Computed values

At the DFT-LDA level, Te incorporated on the Sb sublattice in Al₈PAs₆Sb (Pmm2) (1 out of 4) (remark: doubtful: it includes the strain energy of another functional's geometry) shows a substitution energy E_sub of 0.18 eV.

According to hybrid DFT (HSE06), a (110) film of Ir4Rh4Ni (about 11 Å thick (on the ordered crystal's own axes), with Pd for the outermost Ir) has a work function Φ of 5.06 eV.